Calculated properties

clean monoclinic HfO2(-111) surface, surface Hf atom (bonded to 6 O, and to O of the adsorbate; 1.3 Å below the adsorbate-free surface's top heavy atom) beside intact adsorbed EtCOOH, adsorbed at an areal density of 0.76/nm² / r2SCAN on r2SCAN+rVV10 geometries (remark: at best metastable, as a reacted form is lower; a bond of the surface opens) / Bader effective charge of hafnium in the ground state: 2.64 e / Bader charge of Hf with the core hole (hole charge included): 2.79 e